Calculated properties

formula & space group & theory & lowest q = 0 optical phonon frequency ν_opt (minus sign if imaginary) [1/cm] \\
\hline
rhombohedral barium gold germanide (BaAuGe2) & No. 166 & PET-OMat-S (machine-learned potential) & 76.80 \\